Compound & Space group & Case & Functional & Remark & Result \\
\hline
VPtGa & I4mm & (110) surface, 9.8 Å film & LDA & doubtful: it includes the strain energy of another functional's geometry & surface energy σ 2.11 J/m² \\
GaPtRh$_2$Sc$_4$ & R$\bar{3}$m & - & LDA & - & electronic density of states near the Fermi level (within about 0.4 eV) 0.587 states/eV per atom \\
Ni$_6$Ti$_7$ & R$\bar{3}$m & - & r²SCAN & - & unit cell dimension a 4.834 Å; lattice constant c 25.93 Å; crystal density 6.524 g/cm³; average nearest-neighbor distance 2.509 Å; separation of the closest pair of atoms 2.377 Å \\
CV$_2$ & P$\bar{3}$m1 & Y$_{V}$, 1 in 18 & HISS & - & electronic density of states near the Fermi level (within about 0.4 eV) 0.344 states/eV per atom \\